Computed values

According to ωB97M-V/SMD//B3LYP-D4, the intermediate in the aqueous cleavage of the Si-H bond of Si(GeH3)3-H (a cluster model of SiGe) by F⁻ (3 further explicit waters, etchant at 1 mol/L, associative path; at this point: adduct) has a Si-H Wiberg bond order (bond to the leaving group) of 0.91, an intrinsic atomic orbital charge on the central Si of 0.44 e, an intrinsic atomic orbital charge on the leaving H of -0.14 e and a Si-F Wiberg bond order (new bond) of 0.26.
According to RPBE//r2SCAN+rVV10, a wurtzite ZnO(0001) slab prefluorinated with 5.6 bridge-site F/nm² and then modified by substituting 2 F for each of 1.8 O/nm² (surface unit cell of 1.08 nm²) (remark: a rebuilt layer, which a real surface needn't reach; the polar slab has an unscreened field) has a shift of the vacuum level from the unmodified surface (against the potential deep in the slab) of 0.32 eV.
According to LAK + Boltzmann transport, clean Si-terminated OsSi(100) surface (CsCl-type structure) ((1×1) slab) (remark: the same calculation in r2SCAN missed its lab check on pure metals; may not be converged) has a diffuseness 1 - p of electron scattering (share of drift momentum lost, 0 if specular) of 0.733, an added resistivity times thickness per surface of a thick film of 19.05 μΩ cm nm, a diffuseness 1 - p of electron scattering (share of drift momentum lost, 0 if specular) (before relaxation) of 0.760 and an added resistivity times thickness per surface of a thick film (if it were fully diffuse) of 26.00 μΩ cm nm.
According to HSE06+D3(BJ)//r2SCAN+rVV10, a 2-atom Ti cluster on Si(111), with one H on each top Si atom (lowest form found, including any reaction with the surface) (remark: the same calculation in r2SCAN+rVV10 missed its lab check; it reacts with the surface, and a lower structure may well be missing; the program warned about an electronic state) has a binding energy per atom against isolated adatoms (positive if bound) of 1.08 eV.